{"compound": "trigonal Hf3TiC2As2", "space_group": "P3m1", "method": "r2SCAN meta-GGA", "states at the Fermi level per eV per atom of its element (Hf 5d)": 0.71, "states at the Fermi level per eV per atom of its element (Ti 3d)": 1.19, "states at the Fermi level per eV per atom of its element (C 2p)": 0.11, "states at the Fermi level per eV per atom of its element (As 4s)": 0.012, "states at the Fermi level per eV per atom of its element (As 4p)": 0.27}
{"compound": "monoclinic Sr3IrIn3", "space_group": "C2/m", "method": "r2SCAN meta-GGA", "states at the Fermi level per eV per atom of its element (Sr 4d)": 0.41, "states at the Fermi level per eV per atom of its element (Ir 5d)": 0.55, "states at the Fermi level per eV per atom of its element (In 5s)": 0.039, "states at the Fermi level per eV per atom of its element (In 5p)": 0.66}
{"compound": "orthorhombic TiPdZn6", "space_group": "Amm2", "method": "r2SCAN meta-GGA", "states at the Fermi level per eV per atom of its element (Ti 3d)": 1.32, "states at the Fermi level per eV per atom of its element (Pd 4d)": 0.20, "states at the Fermi level per eV per atom of its element (Zn 3d)": 0.009}
{"compound": "orthorhombic Au4InSnBi2", "space_group": "Imma", "method": "r2SCAN meta-GGA", "states at the Fermi level per eV per atom of its element (Bi 6p)": 0.69}
{"compound": "tetragonal La4SiSb2", "space_group": "I-42d", "method": "r²SCAN+rVV10", "states at the Fermi level per eV per atom of its element (La 5d)": 1.31, "states at the Fermi level per eV per atom of its element (La 4f)": 0.11, "states at the Fermi level per eV per atom of its element (Si 3p)": 0.19, "states at the Fermi level per eV per atom of its element (Sb 5s)": 0.009, "states at the Fermi level per eV per atom of its element (Sb 5p)": 0.13}
{"compound": "tetragonal Pd5Au2Ga", "space_group": "I4/mmm", "method": "r2SCAN meta-GGA", "states at the Fermi level per eV per atom of its element (Pd 4d)": 0.92, "states at the Fermi level per eV per atom of its element (Au 5d)": 0.23, "states at the Fermi level per eV per atom of its element (Ga 4s)": 0.13, "states at the Fermi level per eV per atom of its element (Ga 4p)": 0.13}
{"compound": "tetragonal UCo2Ge2", "space_group": "I4/mmm", "method": "r2SCAN meta-GGA", "states at the Fermi level per eV per atom of its element (U 6d)": 0.30, "states at the Fermi level per eV per atom of its element (U 5f)": 0.84, "states at the Fermi level per eV per atom of its element (Co 3d)": 0.44, "states at the Fermi level per eV per atom of its element (Ge 4s)": 0.021, "states at the Fermi level per eV per atom of its element (Ge 4p)": 0.15}
{"compound": "monoclinic Y4Rh2InGe4", "space_group": "C2/m", "method": "r2SCAN meta-GGA", "states at the Fermi level per eV per atom of its element (Y 4d)": 0.65, "states at the Fermi level per eV per atom of its element (Rh 4d)": 0.76, "states at the Fermi level per eV per atom of its element (In 5s)": 0.019, "states at the Fermi level per eV per atom of its element (In 5p)": 0.30, "states at the Fermi level per eV per atom of its element (Ge 4s)": 0.020, "states at the Fermi level per eV per atom of its element (Ge 4p)": 0.30}
{"compound": "Zr2Ir4P3", "space_group": "P-62m", "method": "r2SCAN meta-GGA", "states at the Fermi level per eV per atom of its element (Zr 4d)": 0.32, "states at the Fermi level per eV per atom of its element (Ir 5d)": 0.14, "states at the Fermi level per eV per atom of its element (P 3p)": 0.068}
{"compound": "tetragonal Hf2Pd9Zn", "space_group": "P4/mmm", "method": "r2SCAN meta-GGA", "states at the Fermi level per eV per atom of its element (Hf 5d)": 0.36, "states at the Fermi level per eV per atom of its element (Pd 4d)": 0.41, "states at the Fermi level per eV per atom of its element (Zn 3d)": 0.016}
{"compound": "monoclinic Sc4AsPTe2", "space_group": "P2/m", "method": "r2SCAN meta-GGA", "states at the Fermi level per eV per atom of its element (Sc 3d)": 0.80, "states at the Fermi level per eV per atom of its element (As 4s)": 0.004, "states at the Fermi level per eV per atom of its element (As 4p)": 0.057, "states at the Fermi level per eV per atom of its element (P 3p)": 0.049, "states at the Fermi level per eV per atom of its element (Te 5s)": 0.004, "states at the Fermi level per eV per atom of its element (Te 5p)": 0.082}
{"compound": "hexagonal YSc11", "space_group": "P6/mmm", "method": "r2SCAN meta-GGA", "states at the Fermi level per eV per atom of its element (Y 4d)": 1.04, "states at the Fermi level per eV per atom of its element (Sc 3d)": 0.88}
{"compound": "orthorhombic Y2IrAgGa4", "space_group": "Amm2", "method": "r2SCAN meta-GGA", "states at the Fermi level per eV per atom of its element (Y 4d)": 0.61, "states at the Fermi level per eV per atom of its element (Ir 5d)": 0.44, "states at the Fermi level per eV per atom of its element (Ag 4d)": 0.059, "states at the Fermi level per eV per atom of its element (Ga 4s)": 0.024, "states at the Fermi level per eV per atom of its element (Ga 4p)": 0.26}
{"compound": "HfZr3N", "space_group": "Cm", "method": "r2SCAN meta-GGA", "states at the Fermi level per eV per atom of its element (Hf 5d)": 0.49, "states at the Fermi level per eV per atom of its element (Zr 4d)": 0.43, "states at the Fermi level per eV per atom of its element (N 2p)": 0.044}
{"compound": "IrCu2Zn6", "space_group": "P-3m1", "method": "r2SCAN meta-GGA", "states at the Fermi level per eV per atom of its element (Ir 5d)": 0.62, "states at the Fermi level per eV per atom of its element (Cu 3d)": 0.098, "states at the Fermi level per eV per atom of its element (Zn 3d)": 0.008}
{"compound": "CaEu2TaO6", "space_group": "P21/c", "method": "r2SCAN meta-GGA", "states at the Fermi level per eV per atom of its element (Ca 3d)": 0.011, "states at the Fermi level per eV per atom of its element (Eu 5d)": 0.018, "states at the Fermi level per eV per atom of its element (Eu 4f)": 4.97, "states at the Fermi level per eV per atom of its element (Ta 5d)": 0.021, "states at the Fermi level per eV per atom of its element (O 2p)": 0.051}
{"compound": "orthorhombic YMg5Rh6", "space_group": "Cmmm", "method": "r2SCAN meta-GGA", "states at the Fermi level per eV per atom of its element (Y 4d)": 0.24, "states at the Fermi level per eV per atom of its element (Rh 4d)": 0.55}
{"compound": "tetragonal HfRuIn5", "space_group": "P4/mmm", "method": "r2SCAN meta-GGA", "states at the Fermi level per eV per atom of its element (Hf 5d)": 0.71, "states at the Fermi level per eV per atom of its element (Ru 4d)": 0.82, "states at the Fermi level per eV per atom of its element (In 5s)": 0.045, "states at the Fermi level per eV per atom of its element (In 5p)": 0.21}
{"compound": "BaSrNi", "space_group": "P21/m", "method": "r²SCAN+rVV10", "states at the Fermi level per eV per atom of its element (Ba 5d)": 0.57, "states at the Fermi level per eV per atom of its element (Sr 4d)": 0.44, "states at the Fermi level per eV per atom of its element (Ni 3d)": 0.52}
{"compound": "orthorhombic SrCa2Zn2", "space_group": "Cmmm", "method": "r2SCAN meta-GGA", "states at the Fermi level per eV per atom of its element (Sr 4d)": 1.09, "states at the Fermi level per eV per atom of its element (Ca 3d)": 0.63, "states at the Fermi level per eV per atom of its element (Zn 3d)": 0.005}
{"compound": "orthorhombic Cu4TeSe5", "space_group": "Pmmn", "method": "r2SCAN meta-GGA", "states at the Fermi level per eV per atom of its element (Cu 3d)": 0.44, "states at the Fermi level per eV per atom of its element (Te 5s)": 0.011, "states at the Fermi level per eV per atom of its element (Te 5p)": 1.06, "states at the Fermi level per eV per atom of its element (Se 4p)": 0.65}
{"compound": "La4GeAs2Se", "space_group": "P2/m", "method": "r²SCAN+rVV10", "states at the Fermi level per eV per atom of its element (La 5d)": 0.12, "states at the Fermi level per eV per atom of its element (La 4f)": 0.024, "states at the Fermi level per eV per atom of its element (Ge 4s)": 0.001, "states at the Fermi level per eV per atom of its element (Ge 4p)": 0.28, "states at the Fermi level per eV per atom of its element (As 4s)": 0.001, "states at the Fermi level per eV per atom of its element (As 4p)": 0.063}
{"compound": "tetragonal CaCoZn2Ga", "space_group": "P4/mmm", "method": "r2SCAN meta-GGA", "states at the Fermi level per eV per atom of its element (Ca 3d)": 0.27, "states at the Fermi level per eV per atom of its element (Co 3d)": 0.89, "states at the Fermi level per eV per atom of its element (Zn 3d)": 0.004, "states at the Fermi level per eV per atom of its element (Ga 4s)": 0.010, "states at the Fermi level per eV per atom of its element (Ga 4p)": 0.28}
{"compound": "Pd2In", "space_group": "C2/m", "method": "r2SCAN meta-GGA", "states at the Fermi level per eV per atom of its element (Pd 4d)": 0.18, "states at the Fermi level per eV per atom of its element (In 5s)": 0.055, "states at the Fermi level per eV per atom of its element (In 5p)": 0.28}
{"compound": "orthorhombic Th5AsS4", "space_group": "Immm", "method": "r2SCAN meta-GGA", "states at the Fermi level per eV per atom of its element (Th 6d)": 0.68, "states at the Fermi level per eV per atom of its element (Th 5f)": 0.43, "states at the Fermi level per eV per atom of its element (As 4s)": 0.001, "states at the Fermi level per eV per atom of its element (As 4p)": 0.072, "states at the Fermi level per eV per atom of its element (S 3p)": 0.040}
{"compound": "tetragonal LaPd2P2", "space_group": "P4/nmm", "method": "r2SCAN meta-GGA", "states at the Fermi level per eV per atom of its element (La 5d)": 0.25, "states at the Fermi level per eV per atom of its element (La 4f)": 0.075, "states at the Fermi level per eV per atom of its element (Pd 4d)": 0.23, "states at the Fermi level per eV per atom of its element (P 3p)": 0.28}
{"compound": "orthorhombic ZrCo6Zn6", "space_group": "Immm", "method": "r2SCAN meta-GGA", "states at the Fermi level per eV per atom of its element (Zr 4d)": 0.99, "states at the Fermi level per eV per atom of its element (Co 3d)": 0.39, "states at the Fermi level per eV per atom of its element (Zn 3d)": 0.009}
{"compound": "tetragonal Ba2InAl4Ge3", "space_group": "P-4m2", "method": "r2SCAN meta-GGA", "states at the Fermi level per eV per atom of its element (Ba 5d)": 0.37, "states at the Fermi level per eV per atom of its element (In 5s)": 0.086, "states at the Fermi level per eV per atom of its element (In 5p)": 0.25, "states at the Fermi level per eV per atom of its element (Al 3p)": 0.27, "states at the Fermi level per eV per atom of its element (Ge 4s)": 0.068, "states at the Fermi level per eV per atom of its element (Ge 4p)": 0.17}
{"compound": "hexagonal OsB2", "space_group": "P63/mmc", "method": "r2SCAN meta-GGA", "states at the Fermi level per eV per atom of its element (Os 5d)": 0.63, "states at the Fermi level per eV per atom of its element (B 2p)": 0.12}
{"compound": "orthorhombic Mn2PdPt5", "space_group": "Pbam", "method": "r2SCAN meta-GGA", "states at the Fermi level per eV per atom of its element (Mn 3d)": 0.22, "states at the Fermi level per eV per atom of its element (Pd 4d)": 0.73, "states at the Fermi level per eV per atom of its element (Pt 5d)": 0.80}
{"compound": "Rh5PdZn6", "space_group": "Cmmm", "method": "r2SCAN meta-GGA", "states at the Fermi level per eV per atom of its element (Rh 4d)": 0.71, "states at the Fermi level per eV per atom of its element (Pd 4d)": 0.25, "states at the Fermi level per eV per atom of its element (Zn 3d)": 0.018}
{"compound": "tetragonal Y2MgAu4In", "space_group": "P4/mmm", "method": "r2SCAN meta-GGA", "states at the Fermi level per eV per atom of its element (Y 4d)": 0.83, "states at the Fermi level per eV per atom of its element (Au 5d)": 0.080, "states at the Fermi level per eV per atom of its element (In 5s)": 0.036, "states at the Fermi level per eV per atom of its element (In 5p)": 0.53}